DFT results

bismuth titanium vanadium oxide (Bi₂Ti₂V₂O₁₁) (space group P1, No. 1) was studied in PBE+U, where its formation energy equals -2.60 eV per atom.
Within PBE+D3(BJ), WTiS₂Te₂ (space group P-6m2, No. 187) is found to have a formation energy of -0.66 eV per atom.
Within PBE+D3(BJ), InGaSSe (space group R3m) is found to have a formation energy of -0.56 eV per atom.
Within WC, hafnium titanium oxide (HfTi₂O₆) (space group C2, No. 5) (remark: doubtful: it includes the strain energy of another functional's geometry) is found to have a formation energy of -3.04 eV per atom.
Within MACE-MPA-0 (machine-learned potential), intermetallic MnFeNi₆ (space group Cmmm, No. 65) is found to have a formation energy of -0.11 eV per atom.
Within PBEsol, ordered Ga₀.₅Al₀.₅As (space group F-43m, No. 216) is found to have a formation energy of -0.37 eV per atom.
Within WC, W₃SeO₁₂ (space group Pmm2, No. 25) (remark: doubtful: it includes the strain energy of another functional's geometry) is found to have a formation energy of -1.64 eV per atom.
Pb₃Cd₃S₂Se₄ (space group P4mm, No. 99) was studied in PBE, where its formation energy equals -0.48 eV per atom.
Within PBEsol, intermetallic LiScAuSn (space group F-43m, No. 216) is found to have a formation energy of -0.57 eV per atom.
Within PBEsol, PbGeSiN₄ (space group I2₁2₁2₁, No. 24) (remark: doubtful) is found to have a formation energy of -0.08 eV per atom.
Within SevenNet-0 (machine-learned potential), ordered SrZr₀.₅Ti₀.₅S₃ (space group P-3m1, No. 164) is found to have a formation energy of -1.60 eV per atom.
Within SevenNet-l3i5 (machine-learned potential), intermetallic Ru₃Co₄Ni (space group Amm2, No. 38) is found to have a formation energy of 0.12 eV per atom.
Within MACE-MPA-0+D3(BJ) (machine-learned potential), CsCdP₃O₆ (space group R3, No. 146) is found to have a formation energy of -1.86 eV per atom.
manganese cobalt boride (Mn₂Co₂₁B₆) (space group Fm-3m, No. 225) was studied in PBE, where its formation energy equals -0.17 eV per atom.
Within PBE, Hf₂N₂S (space group P-3m1, No. 164) is found to have a formation energy of -1.69 eV per atom.
Within r2SCAN, intermetallic Ru₃NiCuAl₃ (space group Amm2, No. 38) (remark: doubtful: it includes the strain energy of another functional's geometry) is found to have a formation energy of -0.44 eV per atom.
Cu2ZnO4 (space group I41/amd) was studied in PBEsol, where its formation energy equals -0.75 eV per atom.
Na2Li2OI2 (space group I4/mmm) was studied in PBEsol, where its formation energy equals -1.45 eV per atom.
GeSiN₂O (space group Cc, No. 9) was studied in SevenNet-l3i5 (machine-learned potential), where its formation energy equals -1.11 eV per atom.
Within MACE-MPA-0 (machine-learned potential), lithium copper hydride (LiCuH₂) (space group R-3m, No. 166) (initial symmetry C2/m) is found to have a formation energy of -0.16 eV per atom.
Within SCAN, MgZn₂SeTe₂ (space group Cm, No. 8) (remark: doubtful: it includes the strain energy of another functional's geometry) is found to have a formation energy of -0.72 eV per atom.
Cs3ScI6 (space group Fm-3m) was studied in SevenNet-0 (machine-learned potential), where its formation energy equals -1.56 eV per atom.
Within PBEsol, intermetallic MnFePtPd₅ (space group Pmmm, No. 47) (remark: doubtful) is found to have a formation energy of -0.17 eV per atom.
Within revPBE, intermetallic PdCo₅ (space group P-6m2, No. 187) (remark: doubtful: it includes the strain energy of another functional's geometry) is found to have a formation energy of 0.06 eV per atom.